Simulation summary

Calculations on a defect pair of C on the O site and C on the O site in monoclinic zirconium(IV) oxide (P2_1/c) (charge state -2, at two O sites coordinated by 4 Zr at 2.15–2.27 Å and 3 Zr at 2.05–2.16 Å, respectively) with DFT-r2SCAN yield a Bader atomic charge at a single Zr site (distance to defect centre: 3.0 Å) of 2.54 e, a Bader atomic charge at a single O site (distance to defect centre: 3.0 Å) of -1.30 e, a Bader atomic charge at a single O site (distance to defect centre: 3.1 Å) of -1.36 e, a Bader atomic charge at a single O site (distance to defect centre: 3.2 Å) of -1.30 e, a Bader atomic charge at a single O site (distance to defect centre: 3.3 Å) of -1.36 e and an O Bader charge (mean of 2 atoms, 3.4 Å from defect centre) of -1.32 e.
With DFT-r2SCAN, we obtain for a defect pair of an interstitial H atom and interstitial O in ordered Hf0.5Zr0.5O2 (Pc) (polar orthorhombic phase, Hf and Zr in alternate (001) planes, charge +1, on the O site with 2 Zr at 2.04 to 2.16 Å and 1 Hf at 2.13 Å, atom: Zr with 8 O at 2.10 to 2.34 Å, 2.1 Å from the defect) a ground-state Bader charge of Zr of 2.66 e and a change in Zr Bader charge relative to the perfect crystal of -0.01 e.